phosphorus atom adsorbed on the (111) surface of copper, most favorable site, 2.0 P atoms nm⁻²
functional: r2SCAN+rVV10 on rescaled rev-vdW-DF2 geometries
remark: the same calculation in rev-vdW-DF2 missed its lab check on pure metals
adsorption energy (P taken from gaseous PH3 minus 3/2 H2, negative if exothermic): -0.44 eV

one molecule of H2S on a pristine free-standing double layer of hexagonal SiO2
functional: RPBE-D3(0) on r2SCAN+rVV10 geometries
remark: r2SCAN+rVV10 missed its lab check on the few such cases measured
adsorption energy (in its physisorption well, negative if bound): -0.183 eV
energy relative to the free gas (in its well within the opening): 0.503 eV

AlMe2Cl adsorbate on pristine InP(110), coverage 0.68 × 10¹⁴ cm⁻², molecular state
functional: RPBE-D3//r2SCAN+rVV10
remark: the same calculation in r2SCAN+rVV10 missed its lab check
adsorption energy (against half a free [AlMe2Cl]2 molecule): -0.94 eV

one Xe atom on unsupported pristine single-layer graphene
functional: r2SCAN+rVV10
remark: r2SCAN+rVV10 missed its lab check on the few such cases measured
adsorption energy (in its physisorption well, negative if bound): -0.154 eV

one Xe atom on free-standing monolayer h-BN with a six-atom hole (one ring) whose 6 rim atoms each carry one H
functional: HSE06-D3(BJ) on r2SCAN+rVV10 geometries
remark: r2SCAN+rVV10 missed its lab check on the few such cases measured
adsorption energy (in its physisorption well, negative if bound): -0.193 eV

AlMe3 adsorbed on Si(110), with one H on each top Si atom, coverage 0.80 per nm², intact
functional: RPBE-D3//r2SCAN+rVV10
remark: not checked against measurements
adsorption energy (against half a free Al2Me6 molecule): 0.00 eV

isolated O2 molecule on unsupported graphene with a V_6 pore (one hexagon removed) lined by 6 O atoms in place of C
functional: rev-vdW-DF2 on r2SCAN+rVV10 geometries
remark: r2SCAN+rVV10 missed its lab check on the few such cases measured
adsorption energy (in its physisorption well on the way out, negative if bound): -0.115 eV
adsorption energy (in its physisorption well on the way in, negative if bound): -0.131 eV
energy relative to the free gas (in its well within the opening): -0.114 eV

atomic C on the Si-terminated TaSi2(10-12) surface, 1.0 C atoms/nm², most stable site
functional: BEEF-vdW on rescaled rev-vdW-DF2 geometries
remark: the same calculation in rev-vdW-DF2 missed its lab check on pure metals
adsorption energy (C taken from gaseous CH4 minus 2 H2, negative if exothermic): 1.96 eV

AlCl3 on 4H-polytype SiC(0001) whose top Si atoms each carry one H, coverage 1.02 × 10¹⁴ cm⁻², molecular state
functional: RPBE-D3//r2SCAN+rVV10
remark: not checked against measurements
adsorption energy (against half a free Al2Cl6 molecule): 0.08 eV

AlMe2Cl adsorbate on pristine Cu2O(111), coverage 0.81 × 10¹⁴ cm⁻², molecular state
functional: HSE06-D3//r2SCAN+rVV10
remark: not checked against measurements; the surface is metastable, as it has a lower form; at best metastable, as a reacted form is lower in r2SCAN+rVV10
adsorption energy (against half a free [AlMe2Cl]2 molecule): -2.55 eV

clean AlN (10-10) facet, reaction AlCH3(g) → AlCH3* (adsorption of a growth species), A = 1.23 nm² per surface cell
functional: HSE06-D3(BJ)//r2SCAN+rVV10
remark: not checked against measurements
adsorption energy (negative if bound): -3.16 eV

AlMe2Cl adsorbed on GaN(10-10), with one NH2 on each top Ga and one H on each top N, coverage 1.01 × 10¹⁴ cm⁻², molecular state
functional: RPBE-D3//r2SCAN+rVV10
remark: not checked against measurements
adsorption energy (against half a free [AlMe2Cl]2 molecule): -1.22 eV